Calculated properties

1. PtSi [Pnma], point defect Cl<sub>i</sub>, displacing one Pt atom from its lattice site: RPBE + defect scattering theory (remark: not checked against measurements; the crystal distorts easily, so it may depend on the cell; less reliable, as a host atom has left its site; may depend on the cell's size) isotropic average of the dilute-limit defect resistivity per at.% 68.2 μΩ cm per at.%
2. zircon-type ZrSiO<sub>4</sub>, v<sub>O</sub>-La<sub>Zr</sub> associate, charge-state-specific ground-state geometry: r2SCAN meta-GGA (remark: not checked against measurements) relaxation volume (charge state -1, electron reservoir at the VBM) 12.1 Å³, V<sub>rel</sub> (q = -1, E<sub>F</sub> = CBM) 7.7 Å³, dΔE_f/dε for (001) in-plane biaxial strain (positive in tension), q = -1, ε<sub>F</sub> = 0 at the VBM -203 meV/%, dE_f/dε for uniaxial stress ∥ [100] (ε > 0 in tension, q = -1, E<sub>F</sub> = E<sub>VBM</sub>, min. over orientations) -125 meV/%, max ∂E<sub>form</sub>/∂ε for [100] uniaxial stress, tension positive, maximum taken over orientations, charge state q = -1, ε<sub>F</sub> = VBM -69 meV/%
3. the gas-phase dissociative electron attachment e⁻ + LaCp2Br → LaCp2 + Br⁻: ωB97M-V//ωB97X-D3(BJ) (remark: not checked against measurements) reaction threshold energy from thermochemistry at 0 K 1.60 eV
4. amorphous HfO<sub>2</sub> sandwiched between Ti<sub>3</sub>AlC(001) electrodes, added C atom (bonded to 3 Ti at 2.07 to 2.22 Å, 2 Al at 2.11 to 2.17 Å and 1 Hf at 2.30 Å; 0.4 Å outside the electrode's outer plane) at C on O's site (0.4 Å outside the electrode's outer plane) in a stack: r2SCAN meta-GGA (remark: one small model of the interface; includes a wider rearrangement of the stack; atoms move off their sites; the stack's own moments are left out) Bader charge on C in the ground state -2.58 e
5. (100)-(2×1) Si<sub>0.5</sub>Ge<sub>0.5</sub> with one Cl on each dimer atom, etch step (*Ge)2(*GeCl)SiCl + Cl(g) → (*Ge)2SiCl2 + *GeCl• (Cl• breaking the Si-Ge dimer bond, from the Si side), Si site with initial d(Si–Cl) = 2.04 Å and d(Si–Ge) = 2.38, 2.39, 2.46 Å, 1.22 nm² supercell: r2SCAN+rVV10 (remark: its electronic state is in doubt; one random arrangement of the alloy) change in activation energy on including zero-point energy, with the barrier taken from the path's initial configuration -0.01 eV
6. the reaction Ru(C2H5)Cp(CO)2* → Ru(C2H4)Cp(CO)2* + H* on Ru(10-15): harmonic transition-state theory on optB88-vdW//rev-vdW-DF2 (remark: the same calculation in rev-vdW-DF2 missed its lab check on barriers; an adsorbate's ring lies on the surface, and has nearly left its metal) log10(k<sub>rev</sub>/s⁻¹) at 300 °C, per site at unit coverages -10.3
7. decomposition of HCOOH* into CHOH* and O* over Rh(211) with MeCp preadsorbed at 1.7 × 10¹⁴ cm⁻², 1.78 nm² surface supercell: rev-vdW-DF2 (remark: this method missed its lab check on clean surfaces' barriers; the layer has a lower arrangement that the search missed; any barrier to entering the layer is left out) E<sub>TS</sub> − E(gas-phase reactant) -0.18 eV
8. As-terminated In<sub>0.5</sub>Ga<sub>0.5</sub>As(001)/Al<sub>2</sub>O<sub>3</sub> heterostructure, Al atom (bonded to 5 O at 1.78 to 1.98 Å; bonded to the added O; 1.6 Å into the amorphous Al2O3 from the interface) at an As dangling bond (backed by one Al, one Ga and one In) with added OH (charge 0; 0.6 Å into the In0.5Ga0.5As from the interface) in a stack: HSE06 hybrid DFT (remark: one small model of the interface; the alloy is an ordered stand-in) ground-state intrinsic atomic orbital (IAO) charge on the aluminum atom 1.29 e
9. initially bare Ge(100), with buckled dimers (p(2×2)), then modified (added HF: 4.7 per nm²), recoil ejection of H from the surface, kick along the outward normal to the H atom, which has 1 H-Ge bond to the surface and lies 0.16 Å below the highest atom, 1.28 nm² cell at 0 K: r2SCAN molecular dynamics (remark: this method missed its lab check on differences between elements' cohesive energies) energy threshold for recoil-induced ejection (E<sub>thr</sub>) 3.30 eV, threshold recoil energy divided by the unrelaxed removal energy 1.01
10. clean (11-20)-oriented InN surface, reaction NH3(g) → NH2* + H* (dissociative adsorption; NH2 goes to the In atom and H to the N atom) at two bonded surface atoms (bare In and bare N), surface cell area 1.40 nm²: HSE06-D3(BJ)//r2SCAN+rVV10 (remark: r2SCAN+rVV10 missed its lab check on barriers) activation energy with respect to the adsorbed reactant 1.23 eV, energy of the transition state above the separated reactants -0.33 eV, ΔE‡_rev 1.08 eV
11. a-In–Ga–Zn–O with cation ratio In:Ga:Zn = 3:1:2, O atom (bonded to 3 In and 1 Zn; 3.99 Å from the defect) at an O vacancy (charge +2; the missing O was bonded to 2 In and 1 Zn; nearest metals Zn at 2.2 Å, In at 2.6 Å, In at 2.6 Å, Zn at 2.9 Å and In at 3.1 Å): r2SCAN meta-GGA (remark: such values missed their lab check; a learned potential made the glass) ¹⁷O C_Q -2.00 MHz, EFG tensor asymmetry 0.60
12. Si(100)(2×1) with 0.5 ML OH and 0.5 ML H paired on each dimer, with OH confined to one side of the row, surface O atom (bonded to H and Si, and to Sn of the adsorbate; donating an H bond to O; level with the adsorbate-free surface's top heavy atom) beside intact adsorbed SnCl4, adsorbed at an areal density of 0.85/nm²: r2SCAN on r2SCAN+rVV10 geometries (remark: the surface is metastable, as it has a lower form; at best metastable, as a reacted form is lower) Bader charge on O in the ground state -1.49 e, Bader charge of O with the core hole (hole charge included) -0.93 e